Simulation summary

- SrFeTeO<sub>6</sub> [C2]: r2SCAN energy of formation -1.80 eV per atom
- zircon-type terbium orthophosphate, V<sub>O</sub> center, in the growth limit that most favours this defect: r2SCAN with HSE06 band edges (remark: further charges may be stable) formation energy with Fermi level at valence band top (charge +2) -4.32 eV, formation energy with Fermi level at valence band top (charge +1) -1.34 eV, formation energy with Fermi level at valence band top (charge 0) 1.27 eV, formation energy with Fermi level at valence band top (charge -1) 8.19 eV
- RbGaCr<sub>2</sub>O<sub>8</sub> [C2/m], V<sub>O</sub> center, 8j, frac. coords. 0.02 0.25 0.33: r2SCAN with HSE06 band edges (remark: further charges may be stable) transition level above valence band (+2/+1) 1.85 eV, transition level below conduction band (+2/+1) 1.91 eV, transition level above valence band (+1/0) 3.54 eV, transition level below conduction band (+1/0) 0.22 eV
- Ba<sub>4</sub>Ru<sub>3</sub>O<sub>10</sub>(001) surface [Cmce], half a plane of O termination above RuO<sub>2</sub>, from the bulk band edges: HSE06 electron affinity 3.60 eV